Calculations on a Cl-for-S substitution in orthorhombic CsCuS (space group Cmcm) (1 in 12) with DFT (PBEsol) (remark: doubtful) yield a net magnetic moment of the simulation cell (spin only) of 0.249 Bohr magnetons and a largest local magnetic moment (spin contribution) of 0.009 Bohr magnetons.
With HSE06 hybrid DFT, we obtain for neutral Xe at an interstitial site in rhombohedral MnCr2GeSe6 (space group R3) (30-atom cell) a net magnetic moment of the simulation cell (spin only) of 29.72 Bohr magnetons and a largest local magnetic moment (spin contribution) of 4.392 Bohr magnetons.
With r2SCAN meta-GGA, we obtain for an O-for-Cl substitution (2-fold site) in tetragonal KMnCl3 (space group I4/mcm) (1 in 24) a net magnetic moment of the simulation cell (spin only) of 1 Bohr magnetons and a largest local magnetic moment (spin contribution) of 4.502 Bohr magnetons.
Calculations on a Ca-for-Y substitution in M'-type YTaO4 (1 in 4) with r2SCAN+D3(BJ)-ATM yield a net magnetic moment of the simulation cell (spin only) of 0.948 Bohr magnetons and a largest local magnetic moment (spin contribution) of 0.073 Bohr magnetons.
Calculations on As substituting for Te (site 1 of 3) in Ga8Te3Se4S (space group P1) (1 in 6) with DFT-LDA (remark: doubtful) yield a net magnetic moment of the simulation cell (spin only) of 0.000 Bohr magnetons and a largest local magnetic moment (spin contribution) of 0.000 Bohr magnetons.
With r2SCAN meta-GGA, we obtain for a Cr-for-B substitution in low-pressure Mg3BN3 (1 in 8) a net magnetic moment of the simulation cell (spin only) of 3 Bohr magnetons.
With DFT (PBEsol), we obtain for a neutral As antisite on the Be site in tetragonal SrBeAsH (space group P4/nmm) (32-atom cell) (remark: doubtful) a net magnetic moment of the simulation cell (spin only) of 0.160 Bohr magnetons and a largest local magnetic moment (spin contribution) of 0.015 Bohr magnetons.
With EV93, we obtain for a S-for-F substitution (site 1 of 2) in monoclinic MgMoF6 (space group C2/m) (1 in 24) (remark: doubtful) a net magnetic moment of the simulation cell (spin only) of 5.002 Bohr magnetons and a largest local magnetic moment (spin contribution) of 1.762 Bohr magnetons.
With rSCAN, we obtain for a neutral missing K atom (site 2 of 2) in rhombohedral K2SnTeO6 (space group R3) (40-atom cell) a net magnetic moment of the simulation cell (spin only) of 1 Bohr magnetons and a largest local magnetic moment (spin contribution) of 0.062 Bohr magnetons.
Calculations on a Ru-for-Nb substitution in monoclinic AlNbO4 (1 in 6) with DFT (PBEsol) yield a net magnetic moment of the simulation cell (spin only) of 3 Bohr magnetons and a largest local magnetic moment (spin contribution) of 1.420 Bohr magnetons.
With r2SCAN meta-GGA, we obtain for a neutral F interstitial in CaAgAsO4 (space group I-4) (28-atom cell) a net magnetic moment of the simulation cell (spin only) of 1 Bohr magnetons and a largest local magnetic moment (spin contribution) of 0.440 Bohr magnetons.
Calculations on a La-for-Ba substitution in tetragonal BaCrS2 (space group P4/nmm) (1 in 8) with r2SCAN meta-GGA (remark: doubtful) yield a net magnetic moment of the simulation cell (spin only) of 0.132 Bohr magnetons and a largest local magnetic moment (spin contribution) of 3.527 Bohr magnetons.